Relaxed structures from a DFT study of Fe on Si's site at the Si core of the Lomer edge dislocation in SiC (F-43m)

They can include metastable forms and reference structures, such as a clean host or a free molecule. Learned potentials proposed many of the starting structures, and made any amorphous part.

The defect in the dipole's cell (C280FeSi279, net moment 4 μB), relaxed in r2SCAN:
560
Lattice="15.3561 -15.482 -1.5404 15.3562 15.482 1.5401 0 0 12.3218" pbc="T T T"
Si 15.315 -13.821 0
C 13.917 -12.653 0
C 16.969 -12.724 0
Si 15.748 -9.398 0
Si 18.827 -9.439 0.001
Si 12.738 -9.322 0
Si 9.729 -9.209 0
C 14.277 -8.266 0
C 17.313 -8.302 0
C 20.432 -8.35 0
C 8.188 -8.197 -0.001
C 11.271 -8.21 0
Si 6.652 -5.163 0.002
Si 9.727 -5.169 0.003
Si 12.737 -5.077 0.002
Si 15.732 -4.99 0
Si 18.82 -4.948 0
Si 21.966 -4.877 0
Si 25.122 -4.878 0
C 8.194 -4.185 0.004
C 5.18 -4.061 0.005
C 11.199 -4.066 0.004
C 14.164 -3.908 0.001
C 17.214 -3.86 0
C 20.339 -3.789 0
C 26.75 -3.79 0
C 23.544 -3.691 0
Si 7.039 -1.029 0.033
Si 9.337 -1.039 0.015
Si 4.181 -0.676 0.002
Si 12.194 -0.677 0.002
Si 1.129 -0.582 0
Si 15.247 -0.583 0.001
Si 18.353 -0.515 0
Si 28.735 -0.515 0
Si 21.549 -0.364 0
Si 25.538 -0.364 0
C 15.069 -14.906 1.54
Si 14.075 -11.566 1.54
Si 17.124 -11.631 1.54
C 18.759 -10.556 1.54
C 15.665 -10.49 1.54
C 12.678 -10.376 1.54
Si 8.188 -7.186 1.541
Si 11.274 -7.192 1.541
Si 14.289 -7.199 1.541
Si 17.325 -7.192 1.54
Si 20.435 -7.201 1.54
Si 23.544 -7.204 1.54
C 6.641 -6.18 1.541
C 9.737 -6.183 1.542
C 12.779 -6.122 1.541
C 15.787 -6.082 1.541
C 18.867 -6.073 1.54
C 21.988 -6.033 1.54
Si 8.186 -3.178 1.543
Si 5.254 -3.016 1.544
Si 11.125 -3.021 1.543
Si 14.04 -2.823 1.541
Si 17.095 -2.758 1.54
Si 20.256 -2.666 1.54
Si 26.833 -2.665 1.54
Si 23.544 -2.536 1.54
C 9.606 -2.054 1.545
C 3.932 -1.759 1.541
C 12.444 -1.76 1.54
C 15.463 -1.671 1.54
C 18.557 -1.611 1.54
C 28.53 -1.611 1.54
C 21.77 -1.48 1.54
C 25.317 -1.48 1.54
Si 6.23 1.442 1.544
Si 10.138 1.437 1.543
Si 3.049 1.599 1.54
Si 13.325 1.598 1.541
Si 16.416 1.662 1.541
Si 19.437 1.758 1.54
Si 27.65 1.757 1.54
Si 22.254 2.085 1.54
Si 24.832 2.084 1.54
C 8.187 2.414 1.542
C 4.778 2.663 1.543
C 11.593 2.656 1.541
C 14.76 2.757 1.54
C 17.814 2.829 1.54
C 20.7 3.047 1.54
C 26.387 3.046 1.54
C 23.543 3.321 1.54
Si 6.622 5.95 1.541
Si 9.753 5.949 1.541
Si 12.902 6.04 1.54
Si 15.983 6.085 1.54
Si 18.993 6.162 1.54
Si 22.002 6.273 1.54
C 8.188 7.115 1.541
C 11.299 7.131 1.54
C 14.417 7.177 1.54
C 17.454 7.217 1.539
C 20.46 7.274 1.539
Si 18.997 10.409 1.541
Si 12.912 10.535 1.54
Si 16.001 10.493 1.541
C 14.518 11.622 1.54
C 17.568 11.575 1.541
C 6.773 -2.048 1.559
Si 15.315 -13.82 3.081
C 13.917 -12.653 3.081
C 16.969 -12.724 3.08
Si 15.749 -9.398 3.081
Si 18.827 -9.439 3.08
Si 12.739 -9.323 3.081
Si 9.729 -9.21 3.081
C 14.278 -8.267 3.081
C 17.313 -8.302 3.08
C 20.432 -8.35 3.08
C 8.188 -8.198 3.081
C 11.273 -8.212 3.081
Si 6.649 -5.165 3.081
Si 9.727 -5.167 3.081
Si 12.736 -5.076 3.081
Si 15.731 -4.989 3.081
Si 18.82 -4.947 3.081
Si 21.966 -4.877 3.081
Si 25.122 -4.878 3.081
C 8.189 -4.184 3.081
C 5.178 -4.063 3.081
C 11.198 -4.064 3.081
C 14.164 -3.907 3.081
C 17.214 -3.86 3.081
C 20.339 -3.789 3.081
C 26.749 -3.79 3.081
C 23.544 -3.691 3.081
Si 7.038 -1.035 3.081
Si 9.338 -1.04 3.081
Si 4.179 -0.676 3.081
Si 12.196 -0.677 3.081
Si 1.127 -0.582 3.081
Si 15.248 -0.583 3.081
Si 18.354 -0.515 3.081
Si 28.734 -0.515 3.08
Si 21.55 -0.364 3.081
Si 25.538 -0.364 3.081
C 5.898 0.382 3.081
C 10.478 0.377 3.081
C 2.8 0.516 3.081
C 13.575 0.514 3.081
C 16.662 0.576 3.081
C 19.76 0.672 3.081
C 27.328 0.672 3.08
C 22.725 1.068 3.081
C 24.362 1.068 3.081
Si 8.187 3.582 3.081
Si 4.906 3.767 3.081
Si 11.466 3.763 3.081
Si 14.606 3.85 3.081
Si 17.656 3.917 3.08
Si 20.608 4.099 3.08
Si 26.479 4.098 3.08
Si 23.543 4.286 3.08
C 6.596 4.788 3.081
C 9.778 4.787 3.081
C 12.97 4.922 3.081
C 16.066 4.992 3.08
C 19.053 5.107 3.08
C 22.013 5.268 3.08
C 25.074 5.268 3.08
Si 11.297 8.28 3.081
Si 14.406 8.289 3.081
Si 17.444 8.285 3.08
Si 20.459 8.293 3.08
C 9.744 9.449 3.081
C 12.865 9.408 3.081
C 15.944 9.399 3.081
C 18.953 9.362 3.081
Si 14.637 12.724 3.081
Si 17.693 12.66 3.081
C 16.269 13.812 3.081
C 15.069 -14.906 4.621
Si 14.075 -11.566 4.621
Si 17.125 -11.632 4.621
C 18.759 -10.556 4.619
C 15.665 -10.49 4.621
C 12.678 -10.377 4.621
Si 8.188 -7.186 4.62
Si 11.274 -7.192 4.62
Si 14.289 -7.199 4.621
Si 17.325 -7.192 4.621
Si 20.435 -7.202 4.621
Si 23.544 -7.205 4.621
C 6.641 -6.18 4.621
C 9.737 -6.183 4.619
C 12.779 -6.122 4.62
C 15.788 -6.083 4.621
C 18.867 -6.074 4.621
C 21.988 -6.033 4.621
Si 8.186 -3.178 4.618
Si 5.254 -3.016 4.617
Si 11.125 -3.021 4.618
Si 14.04 -2.823 4.62
Si 17.095 -2.758 4.621
Si 20.256 -2.665 4.621
Si 26.833 -2.665 4.621
Si 23.544 -2.536 4.621
C 9.606 -2.054 4.616
C 6.773 -2.048 4.602
C 3.932 -1.759 4.62
C 12.444 -1.76 4.621
C 15.463 -1.671 4.621
C 18.557 -1.611 4.621
C 28.53 -1.611 4.621
C 21.77 -1.48 4.621
C 25.317 -1.48 4.621
Si 6.23 1.442 4.617
Si 10.138 1.437 4.619
Si 3.049 1.599 4.621
Si 13.325 1.598 4.62
Si 16.416 1.662 4.621
Si 19.437 1.758 4.621
Si 27.65 1.757 4.621
Si 22.254 2.085 4.621
Si 24.832 2.085 4.621
C 8.187 2.414 4.62
C 4.778 2.663 4.619
C 11.593 2.656 4.62
C 14.76 2.757 4.621
C 17.814 2.829 4.621
C 20.7 3.047 4.621
C 26.387 3.047 4.621
C 23.543 3.321 4.621
Si 6.622 5.95 4.62
Si 9.753 5.949 4.62
Si 12.902 6.04 4.621
Si 15.982 6.084 4.621
Si 18.993 6.161 4.621
Si 22.002 6.273 4.621
C 8.188 7.115 4.62
C 11.299 7.131 4.621
C 14.416 7.177 4.621
C 17.454 7.216 4.621
C 20.46 7.272 4.621
Si 18.997 10.408 4.621
Si 12.912 10.535 4.621
Si 16.001 10.493 4.621
C 14.518 11.622 4.621
C 17.568 11.575 4.621
Si 7.039 -1.029 6.128
Si 9.337 -1.039 6.147
C 5.895 0.383 6.15
Si 15.317 -13.821 6.161
C 13.918 -12.654 6.161
C 16.971 -12.725 6.161
Si 15.749 -9.398 6.161
Si 18.828 -9.442 6.161
Si 12.738 -9.322 6.161
Si 9.729 -9.209 6.161
C 20.432 -8.351 6.161
C 14.277 -8.266 6.161
C 17.314 -8.304 6.161
C 8.187 -8.197 6.162
C 11.271 -8.21 6.162
Si 6.652 -5.163 6.16
Si 9.727 -5.169 6.158
Si 12.737 -5.077 6.16
Si 15.732 -4.99 6.161
Si 18.821 -4.948 6.161
Si 21.966 -4.878 6.161
Si 25.122 -4.878 6.161
C 8.194 -4.185 6.157
C 5.18 -4.061 6.157
C 11.199 -4.066 6.157
C 14.164 -3.909 6.16
C 17.214 -3.86 6.161
C 20.339 -3.789 6.161
C 26.749 -3.79 6.161
C 23.544 -3.691 6.161
Si 4.181 -0.676 6.159
Si 12.194 -0.677 6.159
Si 1.128 -0.582 6.161
Si 15.247 -0.583 6.16
Si 18.353 -0.515 6.161
Si 28.735 -0.515 6.161
Si 21.549 -0.364 6.161
Si 25.538 -0.364 6.161
C 10.474 0.378 6.159
C 2.801 0.516 6.161
C 13.572 0.515 6.161
C 16.661 0.576 6.161
C 19.759 0.673 6.161
C 27.328 0.672 6.161
C 22.725 1.068 6.161
C 24.362 1.068 6.161
Si 8.185 3.583 6.159
Si 4.907 3.768 6.158
Si 11.462 3.761 6.162
Si 14.605 3.85 6.162
Si 17.655 3.917 6.161
Si 20.608 4.099 6.161
Si 26.479 4.098 6.161
Si 23.543 4.286 6.161
C 6.597 4.789 6.159
C 9.777 4.787 6.16
C 12.968 4.92 6.162
C 16.064 4.991 6.162
C 19.052 5.106 6.162
C 22.013 5.268 6.161
C 25.074 5.268 6.161
Si 11.297 8.28 6.161
Si 14.406 8.289 6.161
Si 17.444 8.285 6.161
Si 20.459 8.293 6.161
C 9.743 9.449 6.161
C 12.865 9.408 6.161
C 15.943 9.399 6.161
C 18.953 9.362 6.161
Si 14.637 12.724 6.161
Si 17.693 12.66 6.161
C 16.269 13.812 6.161
C 6.784 -2.055 7.614
C 15.069 -14.907 7.701
Si 14.075 -11.566 7.701
Si 17.125 -11.632 7.701
C 18.761 -10.559 7.701
C 15.666 -10.491 7.701
C 12.678 -10.377 7.701
Si 8.187 -7.184 7.702
Si 11.273 -7.189 7.702
Si 14.288 -7.198 7.701
Si 17.325 -7.193 7.701
Si 20.435 -7.202 7.701
Si 23.544 -7.205 7.701
C 6.641 -6.175 7.702
C 9.735 -6.178 7.702
C 12.778 -6.121 7.701
C 15.788 -6.083 7.701
C 18.867 -6.074 7.701
C 21.988 -6.033 7.701
Si 8.185 -3.171 7.698
Si 5.255 -3.01 7.694
Si 11.135 -3.029 7.695
Si 14.043 -2.826 7.7
Si 17.096 -2.759 7.701
Si 20.256 -2.666 7.701
Si 26.833 -2.665 7.701
Si 23.545 -2.536 7.701
C 9.611 -2.057 7.683
C 3.931 -1.757 7.699
C 12.446 -1.763 7.699
C 15.462 -1.671 7.701
C 18.557 -1.611 7.701
C 28.531 -1.611 7.701
C 21.77 -1.48 7.701
C 25.317 -1.48 7.701
Si 6.232 1.429 7.697
Si 10.11 1.441 7.693
Si 3.053 1.599 7.702
Si 13.314 1.599 7.699
Si 16.412 1.662 7.701
Si 19.436 1.758 7.701
Si 27.65 1.757 7.701
Si 22.254 2.085 7.701
Si 24.832 2.084 7.701
C 8.189 2.416 7.696
C 11.581 2.65 7.703
C 4.782 2.666 7.694
C 14.754 2.755 7.702
C 17.811 2.828 7.702
C 20.699 3.047 7.701
C 26.387 3.046 7.701
C 23.543 3.321 7.701
Si 6.622 5.948 7.701
Si 9.752 5.949 7.701
Si 12.901 6.039 7.702
Si 15.982 6.085 7.702
Si 18.993 6.162 7.702
Si 22.002 6.273 7.702
C 8.187 7.114 7.701
C 11.299 7.131 7.701
C 14.416 7.177 7.702
C 17.454 7.217 7.702
C 20.46 7.273 7.702
Si 18.997 10.409 7.7
Si 12.912 10.535 7.701
Si 16.001 10.493 7.701
C 14.518 11.622 7.701
C 17.568 11.575 7.701
Si 15.316 -13.821 9.241
C 13.917 -12.654 9.241
C 16.971 -12.725 9.242
Si 15.749 -9.398 9.241
Si 18.828 -9.442 9.241
Si 12.738 -9.322 9.241
Si 9.729 -9.209 9.241
C 20.432 -8.351 9.241
C 14.277 -8.266 9.241
C 17.314 -8.304 9.241
C 8.187 -8.197 9.241
C 11.271 -8.21 9.241
Si 6.651 -5.158 9.242
Si 9.723 -5.163 9.242
Si 12.736 -5.076 9.241
Si 15.732 -4.991 9.241
Si 18.821 -4.948 9.241
Si 21.966 -4.878 9.241
Si 25.123 -4.878 9.241
C 8.188 -4.171 9.242
C 11.197 -4.061 9.241
C 5.186 -4.047 9.242
C 14.164 -3.908 9.241
C 17.214 -3.86 9.241
C 20.339 -3.789 9.241
C 26.75 -3.79 9.241
C 23.544 -3.691 9.241
Fe 7.001 -1.066 9.242
Si 9.363 -1.114 9.242
Si 4.19 -0.68 9.242
Si 12.195 -0.698 9.242
Si 1.129 -0.583 9.242
Si 15.244 -0.586 9.241
Si 18.351 -0.516 9.241
Si 28.735 -0.515 9.241
Si 21.549 -0.365 9.241
Si 25.538 -0.364 9.241
C 5.848 0.432 9.242
C 10.4 0.374 9.242
C 2.803 0.513 9.242
C 13.552 0.517 9.242
C 16.654 0.576 9.241
C 19.756 0.673 9.241
C 27.328 0.672 9.241
C 22.724 1.068 9.241
C 24.362 1.067 9.241
Si 8.187 3.581 9.242
Si 4.909 3.761 9.242
Si 11.46 3.76 9.242
Si 14.603 3.85 9.242
Si 17.655 3.917 9.242
Si 20.607 4.099 9.242
Si 26.479 4.098 9.241
Si 23.543 4.286 9.242
C 6.597 4.786 9.242
C 9.777 4.787 9.242
C 12.966 4.919 9.242
C 16.064 4.991 9.242
C 19.052 5.106 9.242
C 22.012 5.268 9.242
C 25.074 5.267 9.242
Si 11.297 8.28 9.242
Si 14.407 8.29 9.242
Si 17.445 8.287 9.242
Si 20.46 8.296 9.242
C 9.743 9.449 9.242
C 12.865 9.408 9.242
C 15.944 9.4 9.242
C 18.956 9.366 9.243
Si 14.638 12.724 9.241
Si 17.694 12.662 9.241
C 16.27 13.812 9.241
C 15.069 -14.906 10.782
Si 14.075 -11.566 10.782
Si 17.125 -11.632 10.782
C 18.759 -10.556 10.783
C 15.665 -10.49 10.782
C 12.678 -10.376 10.781
Si 8.187 -7.184 10.781
Si 11.273 -7.189 10.781
Si 14.288 -7.198 10.782
Si 17.325 -7.192 10.782
Si 20.435 -7.202 10.782
Si 23.544 -7.205 10.782
C 6.641 -6.175 10.781
C 9.735 -6.178 10.781
C 12.778 -6.121 10.782
C 15.787 -6.083 10.782
C 18.867 -6.074 10.782
C 21.988 -6.033 10.782
Si 8.185 -3.171 10.785
Si 5.255 -3.01 10.789
Si 11.135 -3.029 10.788
Si 14.043 -2.826 10.783
Si 17.096 -2.759 10.782
Si 20.256 -2.666 10.782
Si 26.834 -2.666 10.782
Si 23.545 -2.536 10.782
C 9.611 -2.057 10.801
C 3.932 -1.757 10.784
C 12.446 -1.763 10.784
C 15.462 -1.671 10.782
C 18.557 -1.611 10.782
C 28.531 -1.611 10.782
C 21.77 -1.48 10.782
C 25.317 -1.48 10.782
Si 6.232 1.429 10.786
Si 10.11 1.441 10.79
Si 3.053 1.599 10.782
Si 13.314 1.599 10.784
Si 16.412 1.662 10.782
Si 19.436 1.758 10.782
Si 27.65 1.757 10.782
Si 22.254 2.085 10.782
Si 24.832 2.084 10.782
C 8.189 2.416 10.787
C 11.581 2.65 10.78
C 4.782 2.666 10.789
C 14.754 2.755 10.781
C 17.811 2.828 10.782
C 20.699 3.046 10.782
C 26.387 3.046 10.782
C 23.543 3.321 10.782
Si 6.622 5.948 10.782
Si 9.752 5.949 10.782
Si 12.901 6.039 10.781
Si 15.983 6.085 10.782
Si 18.993 6.162 10.782
Si 22.002 6.273 10.782
C 8.188 7.114 10.782
C 11.299 7.131 10.782
C 14.416 7.177 10.782
C 17.454 7.217 10.782
C 20.461 7.274 10.782
Si 19.002 10.416 10.782
Si 12.913 10.535 10.782
Si 16.002 10.494 10.782
C 14.519 11.623 10.782
C 17.57 11.577 10.782
C 6.784 -2.055 10.869
C 5.895 0.383 12.333
C 10.474 0.378 12.324
C 2.801 0.516 12.323
C 13.572 0.515 12.322
C 16.661 0.576 12.322
C 19.759 0.672 12.322
C 27.328 0.672 12.322
C 22.725 1.068 12.322
C 24.362 1.067 12.322
Si 8.186 3.583 12.324
Si 4.907 3.768 12.325
Si 11.462 3.761 12.322
Si 14.605 3.85 12.322
Si 17.656 3.917 12.322
Si 20.608 4.099 12.322
Si 26.479 4.098 12.322
Si 23.543 4.286 12.322
C 6.597 4.789 12.324
C 9.778 4.787 12.323
C 12.968 4.92 12.321
C 16.065 4.991 12.321
C 19.052 5.106 12.322
C 22.013 5.268 12.322
C 25.074 5.267 12.322
Si 11.297 8.28 12.322
Si 14.407 8.29 12.322
Si 17.445 8.287 12.321
Si 20.46 8.296 12.321
C 9.744 9.449 12.322
C 12.865 9.408 12.322
C 15.945 9.4 12.322
C 18.956 9.366 12.321
Si 14.638 12.724 12.322
Si 17.694 12.661 12.323
C 16.27 13.812 12.322
